First-principles data

| Crystal | Space group | System | Method | Remark | Result | observed |
|---|---|---|---|---|---|---|
| B1 CaO | - | +1.2% uniaxial strain along [110] | r2SCAN+rVV10 | - | total energy per atom referenced to zero strain 1.102 meV atom⁻¹; axial stress under uniaxial loading (tensile positive) 2.344 GPa | - |
| W2Mo2CrN5 | P3m1 | -0.75% uniaxial strain along [0001] | PBEsol+DMFT | - | largest lasting magnetic moment of any d shell in the paramagnetic regime 1.774 Bohr magnetons; max. d-shell μ_inst 2.572 Bohr magnetons; quasiparticle mass enhancement 2.067 | - |
| Fe2Co3Ga | P-3m1 | +2% biaxial strain in the (0001) plane | PBEsol | - | net magnetic moment μ 1.61 μ_B/atom | - |
| PdIn5 | P4/mmm | -1.5% uniaxial strain along [110] | r2SCAN+rVV10 | - | DOS near EF (about ±0.2 eV) 0.350 states/eV per atom; total energy per atom referenced to zero strain 0.941 meV atom⁻¹; axial stress under uniaxial loading (tensile positive) -0.775 GPa | - |
| rhombohedral CrF₆ | R-3 | at 6 GPa | r2SCAN50 | - | theoretical bandgap 5.91 eV | - |
| triclinic ZnGa₃AsTe₄ | P1 | - | AK13 | - | theoretical min. direct gap 1.457 eV | - |
| TlVBr6 | F-43m | - | PBEsol | doubtful: two programs disagree under PBEsol | refractive index at 589 nm 1.884 | - |
| chalcopyrite CuAlS₂ | I-42d | -1% biaxial strain in the (001) plane | r²SCAN | doubtful | electron band mass 0.30 m0 | unstrained CuAlS2 (I-42d): electron mass 0.12 m_e (single crystal, exciton reflectivity analysis) |